DFT results

We ran r²SCAN+rVV10 on a 2-atom platinum nucleus on the clean TiC(100) surface (lowest heaped or upright form) and found that its minimum Pt–Pt distance within the cluster is 2.35 Å, its minimum distance to surface C atoms is 1.93 Å, its Q_Bader of the cluster is -0.57 e, its net Hirshfeld spin moment of the cluster is 1.1 μB and its cluster adhesion energy referenced to the unrelaxed gas-phase cluster in its supported shape (positive means bound) is 4.11 eV.
We ran PBEsol on a 6-atom platinum nucleus on the clean RuO₂(110) surface (lowest heaped or upright form) (remark: the slab's magnetism may be an artefact) and found that its minimum Pt–Pt distance within the cluster is 2.55 Å, its minimum distance to surface O atoms is 1.97 Å, its Q_Bader of the cluster is 0.88 e, its net Hirshfeld spin moment of the cluster is 0.0 μB and its cluster adhesion energy referenced to the unrelaxed gas-phase cluster in its supported shape (positive means bound) is 9.94 eV.